First-principles data

## Be2(BO3)Br in R32, #155
GGA-PBE results
ΔEf: -2.3 eV atom⁻¹

## Ac2Pt2In in C2/c
r²SCAN results
ΔEf: -1.0 eV atom⁻¹